Ru(0001), with a quarter layer of O in hcp hollows (2×2), I atom (bonded to C, and to Ru of the surface) of intact adsorbed EtI, coverage 0.99 per nm² by RPBE ΔSCF on r2SCAN+rVV10 geometries (remark: not checked against measurements) -> core-level I 3d5/2 binding-energy shift (relative to I bonded to C in gaseous EtI, after adding the adsorbate-free surface's work function) -1.04 eV